First-principles data

compound & symmetry & method & remark & result \\
\hline
ordered Sr0.25Ca0.75MnO3 & Pm, no. 6 & r2SCAN+U & - & elastic stiffness C44 123 GPa; elastic stiffness C55 106 GPa; elastic stiffness C66 118 GPa; elastic stiffness C15 1.7 GPa; elastic stiffness C25 3.9 GPa; elastic stiffness C35 2.5 GPa \\
AuPd2Ni3Se8 & R3m, no. 160 & DFT-r2SCAN & metallic, and in good metals electrons carry most of the heat & ratio of bulk to shear moduli (K/G) 4.52; longitudinal speed of sound 4.04 km/s; shear wave velocity 1.67 km/s; average sound velocity 1.89 km/s; T_D 208 K; minimal lattice thermal conductivity (k_min) 0.56 W/mK \\
K3PuBr7 & Cm & r2SCAN+rVV10 & - & effective density of states in the valence band at 300 K 2.6e+20 per cm³; energy separation to the next valence band of the same spin 0.37 eV; energy separation between the spin-up and spin-down valence-band maxima 0.09 eV \\
Al2ZnPd4Ca & R-3m, no. 166 & DFT-r2SCAN & - & calcium 3d density of states at the Fermi energy per eV per calcium atom 0.34; palladium 4d density of states at the Fermi energy per eV per palladium atom 0.18; zinc 3d density of states at the Fermi energy per eV per zinc atom 0.009; aluminum 3p density of states at the Fermi energy per eV per aluminum atom 0.47 \\
Ta2Nb3Ru3 & R3m & DFT-r2SCAN & - & real part ε_1 of the complex permittivity for 633 nm light 6.3; imaginary permittivity ε″ at 633 nm 42 \\
ZnHf6Se2 & P-62m, no. 189 & DFT-r2SCAN & - & density of states at the Fermi energy 0.39 per eV per atom \\
SrPdTe & I41md & r2SCAN+rVV10 & - & enthalpy of formation -1.26 eV atom⁻¹ \\
PtPd2SrAs & P4/nmm, no. 129 & DFT-r2SCAN & - & R(450 nm) 43 %; R(550 nm) 51 %; R(633 nm) 51 %; R(650 nm) 51 % \\
SnIn6 & R-3, no. 148 & DFT-r2SCAN & - & number of electrons in occupied 5s states per In atom 1.3; indium 5s band centre (filled states only, Fermi level at zero) -4.73 eV; number of electrons in occupied 5p states per In atom 1.7; indium 5p band centre (filled states only, Fermi level at zero) -3.49 eV; number of electrons in occupied 5s states per Sn atom 1.5; tin 5s band centre (filled states only, Fermi level at zero) -6.76 eV \\
SmPoCl & P4/nmm & r2SCAN+rVV10 & - & enthalpy of formation -2.01 eV atom⁻¹ \\
MgCr2O2(PO4)2 & Fddd & r2SCAN+U & - & Cr NQCC (absolute value) 39.8 MHz; frequency of the uppermost Cr NQR line 20.2 MHz; P-site V_zz 0.78 ×10²¹ V/m²; EFG asymmetry (P) 0.69 \\
C24H16Cl2CuN2O4 & P-1, no. 2 & r2SCAN+rVV10 & - & calculated smallest direct band-gap energy E_g,dir 1.73 eV \\
ScPtAl & Pnma & DFT-r2SCAN & - & density of states at the Fermi energy 0.44 per eV per atom \\
GaCu3Ca2Ge4 & P-4m2, no. 115 & DFT-r2SCAN & - & number of electrons in occupied 3d states per Cu atom 9.7; copper 3d band centre (filled states only, Fermi level at zero) -3.51 eV; number of electrons in occupied 4s states per Ga atom 1.1; gallium 4s band centre (filled states only, Fermi level at zero) -7.55 eV; number of electrons in occupied 4p states per Ga atom 2.3; gallium 4p band centre (filled states only, Fermi level at zero) -4.65 eV \\
VAu3Se4 & P-43m, no. 215 & r2SCAN+rVV10 & - & G-modulus 14.3 GPa; Young's modulus 37.9 GPa; Poisson's ratio 0.32; D_calc 7.54 g/cm^3; inverse volume compressibility 35.6 GPa; universal anisotropy 0.36 \\
Pt2Mg3Sr2 & C2/m, no. 12 & DFT-r2SCAN & metallic, and in good metals electrons carry most of the heat & ratio of bulk to shear moduli (K/G) 1.97; longitudinal speed of sound 3.67 km/s; shear wave velocity 2.02 km/s; average sound velocity 2.25 km/s; T_D 231 K; minimal lattice thermal conductivity (k_min) 0.51 W/mK \\